Crystal; Space group; Case; Method; Remark; Result
dipolar dissociation (DD) channel e⁻ + CHF₂OCH₃ → H⁻ + [CHF₂OCH₂]⁺ + e⁻ (gas phase); -; parent molecule: difluoromethyl methyl ether; B2GP-PLYP-D3(BJ)//ωB97X-D3(BJ); not checked against measurements; 0 K thermochemical threshold energy 11.39 eV
W; Im-3m; free-standing 1.83 nm thick (111) film, 20 atomic layers; PBEsol on rescaled r2SCAN geometries; -; electronic density of states at the Fermi energy, N(E_F) 0.419 states/(eV atom)
4H-carborundum; -; interstitial nickel atom (Niᵢ), spin-polarized, total moment 1 μB at charge state +1 and 0 μB at charge state 0; DD-r2SCAN; -; "(+/0) donor level above the valence band 0.82 eV; (+/0) donor level below the conduction band 2.68 eV"
*AlCl₂ → *AlCl + *Cl on the Al/Ir-terminated IrAl(110) facet; -; -; rev-vdW-DF2; -; "TS Al···Cl distance (bond cleavage) 2.67 Å; ν‡ (magnitude of the imaginary frequency, fixed slab) 100 cm-1; net atomic Bader charges summed over the adsorbate in the transition state 0.49 e; E_ZPE(TS) − E_ZPE(IS) -0.01 eV"
adsorbed C₆H₆ on the Si-terminated (112) surface of tetragonal MoSi₂; -; 1.65 nm² surface supercell; rev-vdW-DF2; "not checked against measurements; at best metastable in rev-vdW-DF2"; coverage-averaged adsorption energy at 2.4/nm², per adsorbate, negative when stable -0.61 eV
hydroxylated anatase TiO₂(001) bearing 4.7 terminal OH groups per nm²; -; etch step *Ti + *OH + HF(g) + HF(g) → *Ti-F + HF(g) + H2O(g) (HF turning OH into H2O, with a second HF as the proton's relay), surface unit cell of 1.28 nm²; r2SCAN+rVV10; -; lower bound for the TS imaginary mode (magnitude) 89 cm-1
dipolar dissociation (DD) channel e⁻ + CHF₂CF₂ → F⁻ + [CHF₂CF]⁺ + e⁻ (gas phase); -; parent molecule: 1,1,2,2-tetrafluoroethyl radical; CCSD(T)//ωB97X-D3(BJ); not checked against measurements; 0 K thermochemical threshold energy 11.45 eV
amorphous SiO₂ with a surface OH concentration of 4.1 × 10¹⁴ cm⁻²; -; etch step (*O)3SiF + HBr(g) → (*O)2SiBrF + *OH (HBr breaking the Si-O back bond), Si site with initial bond lengths Si-F 1.56 Å and Si-O 1.61, 1.62, 1.63 Å, breaking the 1.63 Å bond, 1.45 nm² cell; HSE06-D3(BJ)//r2SCAN+rVV10 with a ωB97M-V cluster correction; "not checked against measurements; one patch of a glass that a learned potential made; one site of one small amorphous model; the surface is metastable, as it has a lower form"; "adsorption energy E_ads before reaction (negative = exothermic) -0.56 eV; energy change on forming the product from the separated reactants -0.83 eV"
the transition state of the gas-phase ligand exchange MoOCl4 + Si2H6 → MoH(O)Cl3 + SiH3SiH2Cl; -; singlet path; ωB97X-D3(BJ); -; "Si···Cl separation in the nascent bond 2.52 Å; Mayer bond order (MBO) of the Si–Cl bond being formed 0.42"
amorphous InGaZnO4 of low density (5.53 g/cm³); -; "Ga atom (neighbours O at 1.90, 1.93, 1.93 and 1.98 Å; H at 1.68 Å; nearest metal Zn at 3.03 Å; 1.68 Å from the defect) at an O vacancy holding one H (charge -1; as H on metal; the missing O was bonded to 2 In and 1 Ga; nearest metals In at 1.4 Å, In at 2.1 Å, Ga at 2.7 Å, Ga at 3.2 Å and Zn at 3.2 Å)"; r2SCAN ΔSCF; "not checked against measurements; a learned potential made the glass; it may ionize in a larger cell; metals trap two of the electrons, and in HSE06 such forms are almost never as stable as charge +1; without the cell's charged background, about 0.2 eV higher per unit of positive charge"; Ga 2p chemical shift in binding energy, referenced to the average of all Ga sites in the defect-free film -0.44 eV
TiO₂ (anatase, 8 f.u.) with B on 1 of the Ti sites and 1 H in interstitial positions; -; lowest-energy arrangement identified, zero stress, space group P1, ideal anatase setting with a ≤ b, monodomain, clamped (constant-strain) response at 0 K; PBEsol; "the same calculation in r2SCAN+rVV10 missed its lab check; the cell is polar, so this may be a frozen ferroelectric's response"; "b-axis relative permittivity between −1 and +1 MV/cm 54.6; induced polarisation along the b axis at 1 MV/cm, in the stiffer sense 4.60 μC/cm²; energy-storage density W at E = 1 MV/cm (E ∥ b, stiffer polarity) 2.27 J/cm³; P_ind along b at 1 MV/cm (softer field polarity) 4.88 μC/cm²; stored energy density U under an electric field of 1 MV/cm in the more polarizable sense along b 2.44 J/cm³"
two-atom system of uncharged K and Sn in free space; -; lowest-lying state found, classical elastic scattering, repulsive part of the interaction, vs. relative kinetic energy; scalar-relativistic ωB97M-V; not checked against measurements; "σ_m at 100 eV 4.69 Å²; σ_m at 300 eV 2.73 Å²; σ_m at 1000 eV 1.41 Å²; σ_m at 3000 eV 0.692 Å²"
reaction Ru(EtCp)* + H* → Ru* + EtCpH* on Ru(0001); -; EtCpH: 1-ethylcyclopentadiene; RPBE//rev-vdW-DF2; this method puts whole depositions too far uphill; reaction energy with each species adsorbed separately 1.38 eV
ZrN (zirconium(III) nitride); Fm3̄m; random distribution of Si on the Zr sublattice, concentration 6% on the zirconium sublattice, 2.9 per 100 sites overall; PBEsol; -; "root-mean-square displacement of atoms from their ideal lattice positions 0.11 Å; largest principal strain against the perfect crystal at equal volume (in any cell, uncertain by up to 2 points) 0.2 %"
amorphous mixed oxide of indium, gallium and zinc in the atomic proportions 1:3:6; -; "O atom (bonded to 3 Ga and 1 Zn; 2.90 Å from the defect) at an O vacancy (charge +2; the missing O was bonded to 1 Ga and 3 Zn; nearest metals Zn at 1.9 Å, Zn at 2.4 Å, Ga at 2.8 Å, Zn at 3.0 Å and Zn at 3.1 Å)"; r²SCAN; "not checked against measurements; a learned potential made the glass; without the cell's charged background, about 0.2 eV higher per unit of positive charge; with the core hole its sign may differ"; "O 1s binding energy shift without final-state effects, relative to the O average in the defect-free film 0.60 eV; initial-state contribution to the O 1s binding energy shift, referenced to the same atom with no defect present -0.18 eV"
amorphous Mo₈₀N₂₀ (a-Mo₈₀N₂₀); -; formed by rapid cooling of the melt; PBEsol; a learned potential made the glass; D(E_F) 0.71 states/(eV atom)
In_B–V_N complex in free-standing monolayer h-BN; -; -; r2SCAN+rVV10; such values missed their lab check; "(+/0) donor level above the valence band 1.04 eV; absolute (+1/0) transition level (vacuum level = 0) -5.00 eV; (0/-) acceptor level above the valence band 2.95 eV; absolute (0/-1) transition level (vacuum level = 0) -3.10 eV"
bare Mo(110) surface; -; "reaction Ru(tmm)(CO)3 → Ru(tmm)(CO)2* + CO* (Ru(tmm)(CO)3 = tricarbonyl(trimethylenemethane)ruthenium) at a full inhibitor layer of acetylacetone (enol) (bound by Hacac → C5H7O2* + ½ H2; 3.3 per nm²), in-plane cell area 1.54 nm², pressure of the gas 10 Pa"; transition-state theory on optB88-vdW//r2SCAN+rVV10; "not checked against measurements; a higher saddle may lie on the way; an unconfirmed saddle; with estimated vibrations"; "log10 of the site-normalised net rate (s⁻¹) at 150 °C, parallel reactions not considered -29.2; log10 of the site-normalised net rate (s⁻¹) at 250 °C, parallel reactions not considered -24.1; log10 of the site-normalised net rate (s⁻¹) at 350 °C, parallel reactions not considered -20.7"
CaCu₂Ge₂; I4/mmm; orientation-averaged, single crystal, diffuse surface scattering (p = 0); RPBE + a Boltzmann size-effect model; "not checked against measurements; its bulk resistivity comes from a calculation that missed its lab check"; "ρ_film (5 nm, 295 K) 24.6 μΩ·cm; ρ_film (10 nm, 295 K) 18.5 μΩ·cm; ρ_film (20 nm, 295 K) 15.1 μΩ·cm; ρ_film (50 nm, 295 K) 13.1 μΩ·cm"
Ir(111)-(2×2) with 0.25 ML of O in fcc sites; -; Si atom (bonded to 3 N and H) of intact adsorbed SiH(NMe2)3, surface coverage 0.98 nm⁻²; PBEsol ΔSCF on r2SCAN+rVV10 geometries; "its lab check passed, but had no case like this; at best metastable, as a reacted form is lower"; Si 2p3/2 core-level binding energy (CLBE, Fermi-level reference, aligned to one measured peak) 100.88 eV
amorphous mixed oxide of indium, gallium and zinc in the atomic proportions 2:1:2; -; O atom (bonded to 3 In and 1 Zn at 1.95 to 2.29 Å), sample 3, generated by quenching, no defect introduced; r2SCAN with semicore states; "such values missed their lab check; a learned potential made the glass"; ¹⁷O quadrupole coupling constant (C_Q) -2.33 MHz
gas-phase dissociation CH2=CHCN → C2H3 + CN; -; parent molecule: acrylonitrile; CCSD(T)//ωB97X-D3(BJ); not checked against measurements; dissociation energy at 0 K 5.61 eV
polar orthorhombic HfO₂ (space group Pca2_1) with 6.25% of the cations replaced by Al and 3.12% of the anions replaced by F; -; σ = 0, one Hf₃₀Al₂O₆₂F₂ SQS supercell, coherent polarization reversal with polar/spacer layer exchange; r2SCAN+rVV10; -; "mean anion–cation relative displacement 0.498 Å; average effective charge carried by an anion during switching -1.90 e"
clean (110) surface of InP following HBr adsorption to a coverage of 4.1 molecules/nm²; -; reaction HBr(g) → HBr(surface, split or whole), surface unit cell of 1.47 nm²; RPBE//r2SCAN+rVV10; r2SCAN+rVV10 missed its lab check on metals; "mean reaction energy between zero coverage and this coverage -1.27 eV; mean reaction energy between 2.0 nm⁻² and this coverage -1.29 eV"